Calculated properties

KGaGe<sub>2</sub>S<sub>6</sub> (P1, no. 1)
functional: HSE06
calculated E<sub>g</sub>: 3.71 eV